Ni2GaSi (P4/mmm); DFT-r2SCAN; hyperbolic window width 0.00 eV; interband ε<sub>2</sub> averaged over 800–2500 nm 20
Mg2Co5B4 (Fmmm); DFT-r2SCAN; Weiss temperature 136 K